First-principles data

Q: What does binary-encounter-Bethe (BEB) theory on Hartree-Fock orbitals with an ωB97M-V threshold give for gaseous Ga(tBu)3 (name: tris(tert-butyl)gallium) (remark: not checked against measurements)?
A: The total electron-impact ionization cross section at 10 eV is 0.805 Å², the total electron-impact ionization cross section at 12 eV is 1.58 Å², the total electron-impact ionization cross section at 15 eV is 4.35 Å², the total electron-impact ionization cross section at 20 eV is 12.0 Å², the total electron-impact ionization cross section at 30 eV is 23.6 Å² and the total electron-impact ionization cross section at 50 eV is 33.3 Å².

Task: estimate the r2SCAN meta-GGA result for the Σ19 (116)[1-10] symmetric tilt grain boundary in rock-salt TiN.
Answer: nearest-neighbor N-N distance (shortest) 2.82 angstrom, shortest nitrogen-titanium distance 1.86 angstrom and nearest-neighbor Ti-Ti distance (shortest) 2.85 angstrom

Task: estimate the PBEsol + Boltzmann transport with a constant mean free path result for costibite CoSbS [Pmn21] (r2SCAN structure, axes a < b < c) (remark: the same calculation in r2SCAN missed its lab check; it has a gap, or nearly one, in some functional, so may be no metal).
Answer: apparent carrier density 1/(e·abs(⟨RH⟩)) at 295 K 0.451 ×10²² cm⁻³ and 295 K Hall mobility per nm of MFP 1.53 cm2/V·s

Q: What does ωB97M-V/SMD//B3LYP-D4 with no outer waters give for the dication [Ga(NH3)(OH)(H2O)4]²⁺ in water (oct., spin mult. 1)?
A: The IAO net charge q(Ga) is 1.36 e, the intrinsic atomic orbital charge on the ammonia ligand is 0.31 e, the ⟨q_IAO⟩ of the H₂O ligands is 0.22 e, the IAO partial charge of the OH ligand is -0.55 e and the highest IAO charge on any H atom is 0.448 e.

Q: What does PBE0-D3(BJ)/SMD//B3LYP-D4 give for the reaction H2O2 + GaCl2(SbH2)(H2O) → H2O + GaCl2(OSbH2)(H2O) in aqueous solution (in pure water, 1 M undissociated molecules, continuum solvation only) (remark: checked against only a few measurements)?
A: The ΔG_rxn at 25 °C is -324.7 kJ mol⁻¹.

Q: What does ωB97X-D3(BJ) give for gaseous Mo(NCMe)2⁺ (sextet, cation of: bis(acetonitrile)molybdenum)?
A: The center–ligand internuclear distance R(Mo–N) is 2.151 angstrom and the angle between two Mo–N bonds is 180 degrees.

Task: estimate the RPBE on rescaled r2SCAN geometries result for interstitial O in V [Im-3m] (under 1 bar each of H2O and H2, if no compound forms) (remark: the same calculation in r2SCAN missed its lab check on heats of solution; run without spin, though r2SCAN would give the crystal moments; beyond the dilute limit, so only a formal value).
Answer: log₁₀ solubility of O (O/host atomic ratio) at 100 °C 20.3, log₁₀ solubility of O (O/host atomic ratio) at 400 °C 10.5 and log₁₀ solubility of O (O/host atomic ratio) at 800 °C 6.1

Task: estimate the HSE06 on r2SCAN geometries result for an O atom (bonded to 4 In; 3.83 Å from the defect) at interstitial H (charge -1; as H on metal; nearest metals In at 1.7 Å, Ga at 2.9 Å, In at 3.0 Å, In at 3.4 Å and In at 3.4 Å) in amorphous InGaZnO_x (In/Ga/Zn molar ratio 3/1/2) (remark: such values missed their lab check; a learned potential made the glass; usually not the lowest form at this charge).
Answer: ¹⁷O quadrupolar coupling constant C_Q 2.71 MHz

Q: What does HSE06 on r2SCAN geometries give for an O atom (bonded to 1 In and 2 Ga; 2.78 Å from the defect) at an O vacancy (charge +2; the missing O was bonded to 1 In and 2 Ga; nearest metals In at 2.2 Å, Ga at 2.7 Å, Ga at 2.8 Å, In at 3.3 Å and Ga at 3.5 Å) in amorphous InGaZnO_x (In/Ga/Zn molar ratio 1/4/1) (remark: such values missed their lab check; a learned potential made the glass)?
A: The ¹⁷O quadrupolar coupling constant C_Q is -4.83 MHz.

Q: What does a collision-limit estimate on PBE0-D3(BJ) with Lindemann falloff give for the gas-phase reaction Ir(MeCp)(cod) → Ir(cod) + MeCp (cod: 1,5-cyclooctadiene) (remark: not checked against measurements)?
A: The log k upper limit (base 10, k in s⁻¹) at 300 °C and 100 Pa N2 is -20.9.

Q: What does r2SCAN+rVV10 give for HF-modified AlN(0001) (4.0 HF adsorbed per nm², top Al initially 75% NH2-capped and 25% NH3-capped) (A = 1.00 nm² per surface cell) (remark: the polar slab has an unscreened field)?
A: The vacuum level shift relative to the unmodified surface, referenced to the electrostatic potential deep in the slab is 0.59 eV.

Task: estimate the B3LYP-D4/C-PCM result for the first transition state in the aqueous oxidation of the Ge-Si bond of GeH3-SiH3 (a cluster model of SiGe) by HO2⁻ (3 further explicit waters, etchant at 1 mol/L, multistep oxidation; at this point: Si-O forms).
Answer: distance between the central Ge and the leaving Si 2.384 angstrom and imaginary frequency magnitude 55 cm-1

Task: estimate the r2SCAN meta-GGA result for an isolated 1.15 nm thick (100) slab of NZr [Fm-3m, no. 225] (5-layer slab at 300 K, current in the [001] direction) (remark: not checked against measurements).
Answer: ballistic conductance per width G/W at -0.2 eV relative to the Fermi level 13.6 G₀/nm, ballistic conductance per width G/W at -0.1 eV relative to the Fermi level 14.2 G₀/nm, ballistic conductance per width G/W at +0.1 eV relative to the Fermi level 14.2 G₀/nm and ballistic conductance per width G/W at +0.2 eV relative to the Fermi level 14.1 G₀/nm

Task: estimate the ωB97M(2)//PBE0-D3(BJ) result for the gas-phase reaction BiMe3 + H2O → BiMe2(OH) + CH4 (remark: not checked against measurements).
Answer: ΔH(298 K) of reaction -38.5 kJ mol⁻¹

Q: What does HSE06 on r2SCAN geometries give for an O atom (bonded to 1 In, 1 Ga and 1 Zn; 3.63 Å from the defect) at an O vacancy holding one H (charge -1; as H on metal; the missing O was bonded to 1 In, 1 Ga and 2 Zn; nearest metals Zn at 1.9 Å, Ga at 1.9 Å, In at 2.3 Å, Zn at 2.4 Å and Ga at 3.5 Å) in amorphous InGaZnO4 of low density (5.53 g/cm³) (remark: such values missed their lab check; a learned potential made the glass; it may ionize in a larger cell; metals trap two of the electrons, and in HSE06 such forms are almost never as stable as charge +1)?
A: The ¹⁷O quadrupolar coupling constant C_Q is 4.42 MHz.

Q: What does r2SCAN+rVV10 give for MoOCl4 adsorbed on a full inhibitor layer of trimethoxy(propyl)silane (bound by Si(nPr)(OMe)3 + H* → SiC5H13O2* + CH4O; 2.8 per nm²) on a-SiO2 (4.1 OH/nm²) (slab cell with a surface area of 1.45 nm²) (remark: not checked against measurements; one patch of a glass that a learned potential made; the slab has a lower form)?
A: The molecular ΔE_ads (negative for binding) is -0.53 eV.